At the r2SCAN molecular dynamics level, the O knock-on in hafnium oxide (monoclinic baddeleyite structure with a < b < c and β = 99°, knocked-on atom with 3 bonded Hf neighbours, 192-atom cell, 0 K, initial velocity along [-0.48 0.21 1], 46° from aiming at a bonded neighbour, path missing the O atom 2.5 Å ahead by 1.1 Å, single trajectory after a 88.7 eV recoil) shows a final number of hafnium vacancies (V_Hf) of 0.00, a final number of oxygen vacancies (V_O) of 1, a number of displaced atoms remaining (interstitial, off-site or antisite) of 2, a number of same-species replacements of 2 and a distance between the initial and final positions of the primary knock-on atom (PKA) of 4.3 Å.